Task: estimate the RPBE//rev-vdW-DF2 result for the surface reaction SiCl₂CH₃_ads → CH₃_ads + SiCl₂_ads over Mo(110) (remark: not checked against measurements).
Answer: reaction energy (each species adsorbed separately) 0.29 eV

Q: What does transition-state theory on optB88-vdW//r2SCAN+rVV10 give for the reaction O-H* + Ru(EtCp)2 → O-Ru(EtCp)* + EtCpH (Ru(EtCp)2 = bis(ethylcyclopentadienyl)ruthenium) at a full inhibitor layer of ethanol (bound by EtOH + OH* → C2H5O* + H2O; 5.4 per nm²), less one molecule per cell, on non-crystalline Al₂O₃ with 7.2 surface OH groups per square nanometer (1.11 nm² cell, gas at 10 Pa) (remark: not checked against measurements; no saddle was found; one patch of a glass that a learned potential made; the products lie above the transition state; the slab has a lower form; with estimated vibrations)?
A: The log10 of the reaction probability per collision (250 °C) is -19.7.

Q: What does harmonic transition-state theory on rev-vdW-DF2 give for the reaction SiClF* → SiCl* + F* on Si-terminated CoSi2(111) (remark: this method missed its lab check on barriers)?
A: The log10 of the forward rate constant in s⁻¹ (200 °C) is 3.1, the log10 of the forward rate constant in s⁻¹ (300 °C) is 4.8, the log10 of the forward rate constant in s⁻¹ (400 °C) is 6.0 and the log10 of the backward rate constant in s⁻¹ (300 °C, per site at unit coverages) is 6.6.

Task: estimate the transition-state theory on r2SCAN+rVV10 result for the reaction SiH3(NSi2H6) → SiH3* + NSi2H6* on bare TiN(100) (1.16 nm² cell, gas at 10 Pa) (remark: this method missed its lab check on sticking probabilities; from a constrained structure, not a true saddle; the product can fall back, so it assumes a further step that takes 1 s; the product isn't quite the equation's; with estimated vibrations).
Answer: log10 of the net rate per site in s⁻¹, ignoring competing reactions (150 °C) -0.1, log10 of the net rate per site in s⁻¹, ignoring competing reactions (250 °C) 0.0, log10 of the net rate per site in s⁻¹, ignoring competing reactions (350 °C) -1.4 and log10 of the net rate per site in s⁻¹, ignoring competing reactions (450 °C) -3.3

Task: estimate the PBEsol on r2SCAN geometries result for Co impurity in WC (tungsten monocarbide) (space group P-6m2) (rich limits set by the pure elements or spontaneous vacancies, ignoring other compounds) (remark: the same calculation in r2SCAN missed its lab check).
Answer: equilibrium activation energy of diffusion by W vacancies, from its most stable site (W-rich) 10.02 eV, equilibrium activation energy of diffusion by C vacancies, from its most stable site (W-rich) 6.87 eV, equilibrium activation energy of diffusion by W vacancies, from its most stable site (C-rich) 9.52 eV and equilibrium activation energy of diffusion by C vacancies, from its most stable site (C-rich) 8.35 eV

Q: What does ωB97M-V/SMD//B3LYP-D4 with 12 explicit outer waters and a learned potential's vibrations give for the aqueous conversion of [WO2(C6H6O7)(OH)]⁻ (octahedral, singlet, ligand bound by 1 alcohol O and 2 carboxyl O, protonated at carboxyl O ×2) to [WO(C6H5O7)(OH)2]⁻ (octahedral, singlet, ligand bound by 1 alcohol O and 2 carboxyl O, protonated at carboxyl O) (balanced by liquid water; ligand, in any protonation state: citrate) (remark: not checked against measurements; unsure by about 10 kJ/mol)?
A: The standard Gibbs energy change at 25 °C is 2.0 kJ/mol.

Task: estimate the LAK on r2SCAN geometries result for an O atom (bonded to 1 In and 3 Zn; 3.35 Å from the defect) at interstitial H (charge +1; as a hydroxyl; nearest metals Zn at 2.5 Å, In at 2.6 Å, Zn at 2.6 Å, In at 2.8 Å and In at 3.0 Å) in low-density non-crystalline InGaZnO₄ (mass density 4.75 g/cm³) (remark: such values missed their lab check; a learned potential made the glass).
Answer: quadrupole coupling C_Q of ¹⁷O -2.79 MHz

Task: estimate the ωB97X-D3(BJ) result for the transition state of the gas-phase ligand exchange TiCpCl3 + AlH3 → TiHCpCl2 + AlH2Cl (singlet path, step 2 of 2).
Answer: Ti-Cl distance (bond that the reaction breaks) 3.51 Å, Ti-Cl Mayer bond order (bond that the reaction breaks) 0.08, Al-H distance (bond that the reaction breaks) 1.76 Å, Al-H Mayer bond order (bond that the reaction breaks) 0.32, Ti-H distance (bond that the reaction forms) 1.72 Å and Ti-H Mayer bond order (bond that the reaction forms) 0.64

Task: estimate the transition-state theory on ωB97M-V//r2SCAN+rVV10 result for the reaction O-SiH3* + O3 → O-SiH2(OOOH)* (oxidant's insertion; following O-H* + SiH3(NiPr2) → O-SiH3* + HNiPr2; the grafted Si is bonded to one O of the surface) on α-cristobalite SiO2(101) with 4.9 single silanols per nm² (1.63 nm² cell) (remark: not checked against measurements; one determinant describes ozone poorly).
Answer: log10 of the rate constant of crossing the barrier in s⁻¹ (from the adsorbed state, 300 °C) 7.3 and log10 of the rate constant of crossing the barrier in s⁻¹ (from the adsorbed state, 400 °C) 8.0

Task: estimate the HSE06 result for wurtzite Al0.75Sc0.25N with Mg on 18.8% of the cation sites and compensating vacancies on 6.25% of the N sites (stress-free, one quasi-random Al27Sc12Mg9N45 cell, single domain) (remark: the same calculation in r2SCAN+rVV10 missed its lab check; uncertain, as one strain is very soft).
Answer: piezoelectric constant d33 109.8 pm/V, piezoelectric constant d31 -33.2 pm/V and piezoelectric constant d15 -2.0 pm/V

Task: estimate the r²SCAN result for a Ga atom (neighbours O at 1.82, 1.83 and 1.90 Å; H at 1.62 Å; nearest metal Ga at 3.15 Å; 1.62 Å from the defect) at an O vacancy holding one H (charge +1; as H on metal; the missing O was bonded to 1 In and 2 Ga; nearest metals Ga at 1.7 Å, In at 2.2 Å, Ga at 2.8 Å, In at 3.4 Å and Ga at 3.6 Å) in amorphous In-Ga oxide (In:Ga = 1:1) (remark: such values missed their lab check; a learned potential made the glass; includes a lasting rearrangement of the glass).
Answer: quadrupole coupling C_Q of ⁷¹Ga 17.0 MHz and field-gradient asymmetry η 0.65

Task: estimate the r2SCAN+rVV10//rev-vdW-DF2 result for the elementary step Al(CH₃CH(CH₂)CH₃)2(Me-amd)* → Al(CH₃CH(CH₂)CH₃)2* + Me-amd* on the mixed Al/Ir termination of IrAl(110) (Me-amd: N,N'-dimethylacetamidinate) (remark: the same calculation in rev-vdW-DF2 missed its lab check; the saddle has no imaginary mode on a rigid slab).
Answer: activation barrier from the adsorbed reactant 0.11 eV and energy of the transition state relative to the gas-phase reactant -2.56 eV

Task: estimate the LDA result for rutile TiO₂ codoped with 1 In_Ti and 1 Sb_Ti per 8 f.u. (lowest arrangement found, stress-free, space group Cm, the ideal rutile cell's axes a ≤ b) (remark: the same calculation in PBEsol on the r2SCAN+rVV10 structure missed its lab check).
Answer: optical permittivity along a 6.27, optical permittivity along b 6.27 and optical permittivity along c 7.30

Task: estimate the rev-vdW-DF2 result for the band of the rock of CH3 bonded to N (mixed with the antisymmetric N-C stretch of CH3 bonded to N; the 2nd highest in wavenumber of 4 such; 13 modes per cell) at the reacting site after the step Hf(NMe2)4 → Hf(NMe2)3* + NMe2* on pristine Ru(0001) (1.0 nm² cell) (remark: such values missed their lab check in r2SCAN+rVV10; the product may have lower forms).
Answer: harmonic wavenumber (intensity-weighted mean) 1057 cm-1

Q: What does transition-state theory on optB88-vdW//r2SCAN+rVV10 give for the reaction [C5HF6O2]* + Hf(NMe2)4 → NMe2* + [C5HF6O2]Hf(NMe2)3* (Hf(NMe2)4 = tetrakis(dimethylamido)hafnium) at a full inhibitor layer of hexafluoroacetylacetone (enol) (bound by Hhfac → C5HO2F6* + ½ H2; 2.7 per nm²) on pristine Cu(111) (1.48 nm² cell, gas at 10 Pa) (remark: not checked against measurements; from a constrained structure, not a true saddle; with estimated vibrations)?
A: The log10 of the rate constant of the reaction from the adsorbed state in s⁻¹ (250 °C) is -4.4.

Q: What does HSE06 on r2SCAN geometries give for the I2 stacking fault on (0001) in a random wurtzite Zn0.917Mg0.083O alloy (without segregation) (remark: the same calculation in r2SCAN missed its lab check)?
A: The fault energy is 90.0 mJ/m².

Q: What does PBEsol give for C interstitial migration in m-hafnium dioxide (path: the lowest for long-range travel within one plane, charge -2) (remark: a rival form or path lies close; not checked against measurements)?
A: The migration volume (positive if pressure raises the barrier) is 1.0 Å³, the slope of the migration barrier with tensile biaxial strain in the (001) plane is 50 meV/% and the slope of the migration barrier with tensile strain under uniaxial stress along [100] is 57 meV/%.

Q: What does ωB97M-V/SMD//B3LYP-D4 give for Ge-Ge scission by HF₂⁻(aq) (Ge model cluster: Ge(GeH₃)F₂-GeH₃) (3 further explicit waters, etchant at 1 mol/L, associative path) (remark: this method missed its lab check; the vibrations don't confirm a saddle)?
A: The Gibbs energy of the second transition state relative to the separated reactants (Ge-F forms, Ge-Ge breaks and H transfer, 25 °C) is 127.8 kJ/mol.

Q: What does LAK give for an nitrogen vacancy in a stack of (010)-oriented monoclinic ZrO₂ between two TiN(001) electrodes (in the electrode's outer plane at interface 1, at a site bonded to 5 Ti, 9.2×10¹³ per cm²) (remark: one site in one model; the oxide holds a little charge at the Fermi level; only its sign was checked against measurements)?
A: The shift of the electron barrier (positive if the effective work function rises) is -0.06 eV.

Q: What does B2GP-PLYP-D3(BJ)//ωB97X-D3(BJ) give for gaseous CoCl (name: cobalt monochloride) (remark: not checked against measurements; spin-contaminated; an electronic state is unsure)?
A: The adiabatic ionization energy is 8.26 eV, the vertical electron affinity is 1.57 eV, the adiabatic electron affinity is 1.70 eV and the anion vertical detachment energy is 1.91 eV.

Q: What does PBEsol ΔSCF on r2SCAN+rVV10 geometries give for an N atom (in BCl2H5HfN3; bonded to H, B and Hf; donating an H bond to N) of the adsorbed product of the step Hf-N-H* + BCl3 → Hf-N-BCl2* + HCl (earlier: HfCl4 binds at N-H and loses Cl as HCl, then NH3 replaces the grafted group's Cl with NH2, releasing HCl (three times)) on Si₃N₄(0001) (β phase, NH₂: 6.0 nm⁻², NH: 6.0 nm⁻²) (coverage 0.67 per nm²) (remark: not checked against measurements; the product may have lower forms)?
A: The core-level N 1s binding-energy shift (relative to N bonded to 3 H in gaseous NH3) is -5.34 eV.

Q: What does HSE06-D3(BJ)//r2SCAN+rVV10 give for the reaction MoOF5* + H2 → MoHF5(OH)* on amorphous TiO2 with 4.1 OH per nm², carrying the product of O-H* + MoF6 → O-MoF5* + HF (with that O pulled off the surface in the product's settled form) (1.46 nm² cell) (remark: not checked against measurements; one patch of a glass that a learned potential made; the precursor's own reaction is doubtful; the reference surface relaxed to a lower form)?
A: The activation barrier (from the adsorbed state) is 2.33 eV, the transition-state energy (relative to the separated reactants) is 2.29 eV and the reaction energy (from the separated reactants to the adsorbed products, with the surface annealed) is 0.94 eV.

Task: estimate the ωB97M-V//PBE0-D3(BJ) result for the gas-phase reaction RuF3 + H2 → RuHF2 + HF (remark: not checked against measurements; oxidative addition wasn't searched).
Answer: activation enthalpy at 298 K (one step, from separated reactants) 43.4 kJ/mol, Gibbs energy of activation at 298 K and 1 bar (one step, from separated reactants) 78 kJ/mol, Gibbs energy of activation at 500 K and 1 bar (one step, from separated reactants) 103 kJ/mol and Gibbs energy of activation at 700 K and 1 bar (one step, from separated reactants) 128 kJ/mol

Q: What does transition-state theory on ωB97M-V//r2SCAN+rVV10 with a CCSD(T) cluster correction give for the etch step (*Si)2(*SiH)SiH + NH3(g) → (*Si)2SiH(NH2) + *SiH2 (NH3 breaking the Si-Si dimer bond) on Si(100)-(2×1) passivated with one H per dimer atom (two per dimer) (1.18 nm² cell) (remark: r2SCAN+rVV10 missed its lab check on barriers)?
A: The log10 of the rate of crossing the barrier in s⁻¹ (from the gas at 1 Torr, per free site, 25 °C) is -13.3, the log10 of the rate of crossing the barrier in s⁻¹ (from the gas at 1 Torr, per free site, 250 °C) is -6.3, the log10 of the rate of crossing the barrier in s⁻¹ (from the gas at 1 Torr, per free site, 600 °C) is -2.5, the log10 of the rate constant of crossing the barrier in s⁻¹ (from the adsorbed state, 25 °C) is -7.2 and the log10 of the rate constant of crossing the barrier in s⁻¹ (from the adsorbed state, 250 °C) is 1.0.